Simulation summary

formula, space group, system, method, surface energy [J/m²]
PdSe2, Pa-3, "(010) surface, 6.3 Å film", PET-OMat-S (machine-learned potential), 0.19